With r2SCAN meta-GGA, we obtain for orthorhombic Lu$_{2}$Te$_{3}$ (lutetium(III) telluride) in Fddd an enthalpy of formation of -1.56 eV/atom.
Calculations on orthorhombic CuGaSnS$_{4}$ in Imma with HSE06+D3 yield an enthalpy of formation of -0.61 eV/atom.
Calculations on tetragonal Mn$_{5}$Ga$_{2}$Al in I4/mmm with r2SCAN meta-GGA yield an enthalpy of formation of -0.20 eV/atom.
Calculations on orthorhombic Ag$_{2}$ZnSnTe$_{2}$S$_{2}$ in Fmm2 with r2SCAN+rVV10 yield an enthalpy of formation of -0.30 eV/atom.